According to PBEsol ΔSCF on r²SCAN+rVV10 geometries, a surface Ir atom (bonded to 9 Ir, and to Cl of the adsorbate; 1.2 Å below the adsorbate-free surface's top heavy atom) beside intact adsorbed SiMeCl3 on Ir(111), with a quarter layer of O in fcc hollows (2×2) (coverage 0.98 per nm²) (remark: its lab check passed, but had no case like this; at best metastable, as a reacted form is lower) has an Ir 4f7/2 core-level binding energy relative to EF (calibrated against one experimental peak) of 60.29 eV and a binding energy offset of the iridium 4f7/2 photoemission peak from the substrate's own peak of -0.51 eV.